Computed values

Within r²SCAN+rVV10, BaZnAs₂ (Pnma) is found to have a modulus of elasticity in shear of 31 GPa and a Young's modulus E of 77 GPa.